Calculated properties

Calculations on HfZr₂O₃ (P6̄2m) with DFT-r2SCAN yield a magnetic moment of 0.00 μB/atom.
Calculations on the PbTi₃O₇(100) (P2₁/m)/TiO₂(101) (I4₁/amd) heterojunction with r2SCAN+rVV10 with HSE06 band edges yield a VBO (PbTi₃O₇ relative to TiO₂) of 1.69 eV and a CBO (PbTi₃O₇ relative to TiO₂) of 1.39 eV.
Calculations on Ir(111) (Fm3̄m) on CdO(100) (Fm3̄m) with r2SCAN+rVV10 yield a minimum interfacial distance of 2.24 Å and an interface dipole potential of 1.58 eV.
With r2SCAN+rVV10 with HSE06 band edges, we obtain for F-43m GaSb(100) on Fm-3m LiI(100) a VBO (GaSb relative to LiI) of 2.29 eV and a CBO (GaSb relative to LiI) of -2.06 eV.